Formula	Space group	Functional	Remark	Result
ordered MgTe0.75S0.25	P-43m	PBEsol	-	ε∞ (isotropic average) 5.358; lattice thermal conductivity at room temperature, averaged over x, y and z 6.931 W m-1 K-1; directionally averaged lattice thermal conductivity at room temperature without isotope scattering 7.297 W m-1 K-1; n_avg (long-wavelength limit, mean over directions) 2.315; ne − no 0.000
Pb3CdSSe3	R3m	HSE06	doubtful: it includes the strain energy of another functional's geometry	formation energy per atom -0.59 eV per atom